First-principles data

When a single Ni adatom on 1.5% biaxially tensile-strained Rh(111) is calculated with PBEsol, the nearest Rh neighbor distance in the transition-state geometry of the most favorable hop is 2.30 Å, the height above the topmost atom of the clean surface at the saddle point of the lowest-barrier hop is 1.77 Å, the QTAIM (Bader) charge at the saddle point of the lowest-barrier hop is 0.16 e and the Hirshfeld spin moment (absolute value) of the diffusing adatom at the top of the lowest hopping barrier is 0.46 Bohr magnetons.